Computed values

compound  symmetry  method  result
Ag3LiO6Ru2  No. 12  r2SCAN  Ag 4d orbital occupancy per atom 9.7; DOS-weighted average of E − EF over occupied Ag 4d states -4.24 eV; Ru 4d orbital occupancy per atom 5.9; DOS-weighted average of E − EF over occupied Ru 4d states -4.03 eV; O 2p orbital occupancy per atom 4.9; DOS-weighted average of E − EF over occupied O 2p states -4.84 eV
F3Mn8O13  No. 6  r²SCAN+U  Mn 3d orbital occupancy per atom 4.8; DOS-weighted average of E − E_VBM over occupied Mn 3d states -4.55 eV; O 2p orbital occupancy per atom 5.0; DOS-weighted average of E − E_VBM over occupied O 2p states -3.75 eV; F 2p orbital occupancy per atom 5.6; DOS-weighted average of E − E_VBM over occupied F 2p states -5.60 eV
P12Ru4Tb  No. 204  r2SCAN  Tb 5d orbital occupancy per atom 2.0; DOS-weighted average of E − EF over occupied Tb 5d states -3.94 eV; Ru 4d orbital occupancy per atom 7.4; DOS-weighted average of E − EF over occupied Ru 4d states -2.50 eV; P 3p orbital occupancy per atom 3.4; DOS-weighted average of E − EF over occupied P 3p states -3.98 eV
BaPd2Ga2  I4/mmm  r2SCAN  Ba 5p orbital occupancy per atom 5.9; DOS-weighted average of E − EF over occupied Ba 5p states -13.41 eV; Pd 4d orbital occupancy per atom 9.4; DOS-weighted average of E − EF over occupied Pd 4d states -3.19 eV; Ga 4s orbital occupancy per atom 1.3; DOS-weighted average of E − EF over occupied Ga 4s states -6.15 eV
Sc4PTe2S  P2/m  r2SCAN  Sc 3d orbital occupancy per atom 1.9; DOS-weighted average of E − EF over occupied Sc 3d states -2.94 eV; P 3p orbital occupancy per atom 4.1; DOS-weighted average of E − EF over occupied P 3p states -3.69 eV; Te 5s orbital occupancy per atom 1.7; DOS-weighted average of E − EF over occupied Te 5s states -12.31 eV
B2CdH4O6  No. 15  r2SCAN  O 2p orbital occupancy per atom 5.0; DOS-weighted average of E − E_VBM over occupied O 2p states -3.19 eV
Ca2Pt4SnGe3  P-4m2  r2SCAN  Ge 4s orbital occupancy per atom 1.5; DOS-weighted average of E − EF over occupied Ge 4s states -9.24 eV; Ge 4p orbital occupancy per atom 3.0; DOS-weighted average of E − EF over occupied Ge 4p states -3.93 eV
L12 triiron aluminide  -  r2SCAN  Fe 3d orbital occupancy per atom 6.8; DOS-weighted average of E − EF over occupied Fe 3d states -2.65 eV; Al 3p orbital occupancy per atom 2.6; DOS-weighted average of E − EF over occupied Al 3p states -3.96 eV
AlGa4Ni  No. 140  r2SCAN  Ni 3d orbital occupancy per atom 8.8; DOS-weighted average of E − EF over occupied Ni 3d states -2.72 eV; Ga 4s orbital occupancy per atom 1.1; DOS-weighted average of E − EF over occupied Ga 4s states -6.28 eV; Ga 4p orbital occupancy per atom 2.1; DOS-weighted average of E − EF over occupied Ga 4p states -4.25 eV
Ca8CuZn2  No. 8  r2SCAN  Cu 3d orbital occupancy per atom 9.9; DOS-weighted average of E − EF over occupied Cu 3d states -2.89 eV; Zn 3d orbital occupancy per atom 10; DOS-weighted average of E − EF over occupied Zn 3d states -7.27 eV
CeSb2  Cmce  r²SCAN+rVV10  Ce 5d orbital occupancy per atom 2.2; DOS-weighted average of E − EF over occupied Ce 5d states -2.49 eV; Ce 4f orbital occupancy per atom 1.1; DOS-weighted average of E − EF over occupied Ce 4f states -0.35 eV; Sb 5s orbital occupancy per atom 1.6; DOS-weighted average of E − EF over occupied Sb 5s states -9.02 eV
AuLa4N2  No. 63  r2SCAN  La 5d orbital occupancy per atom 1.8; DOS-weighted average of E − EF over occupied La 5d states -1.95 eV; La 4f orbital occupancy per atom 0.2; DOS-weighted average of E − EF over occupied La 4f states -2.04 eV; Au 5d orbital occupancy per atom 9.5; DOS-weighted average of E − EF over occupied Au 5d states -4.97 eV
Ca2O8Sn3  No. 186  r2SCAN  Sn 5s orbital occupancy per atom 0.7; DOS-weighted average of E − E_VBM over occupied Sn 5s states -5.84 eV; Sn 5p orbital occupancy per atom 0.9; DOS-weighted average of E − E_VBM over occupied Sn 5p states -3.24 eV; O 2p orbital occupancy per atom 5.1; DOS-weighted average of E − E_VBM over occupied O 2p states -1.77 eV
copper sulfate  No. 112  r²SCAN+U  Cu 3d orbital occupancy per atom 9.2; DOS-weighted average of E − E_VBM over occupied Cu 3d states -3.48 eV; S 3p orbital occupancy per atom 1.2; DOS-weighted average of E − E_VBM over occupied S 3p states -6.36 eV; O 2p orbital occupancy per atom 4.9; DOS-weighted average of E − E_VBM over occupied O 2p states -3.13 eV
Ca2GaMnSe5  No. 36  r2SCAN  Mn 3d orbital occupancy per atom 5.3; DOS-weighted average of E − EF over occupied Mn 3d states -3.30 eV; Ga 4s orbital occupancy per atom 1.0; DOS-weighted average of E − EF over occupied Ga 4s states -7.86 eV; Ga 4p orbital occupancy per atom 1.8; Se 4p orbital occupancy per atom 4.9
C30H28F4N12O6  No. 2  r²SCAN+rVV10  N 2p orbital occupancy per atom 3.4; DOS-weighted average of E − E_VBM over occupied N 2p states -4.37 eV; F 2p orbital occupancy per atom 5.3; DOS-weighted average of E − E_VBM over occupied F 2p states -5.68 eV